Calculated properties

1. Cs₃Cd₂SnF₉ (space group P3̄m1): r2SCAN calculated smallest valence-to-conduction band separation at the same k-point 3.74 eV, calculated Eg (with SOC) 2.85 eV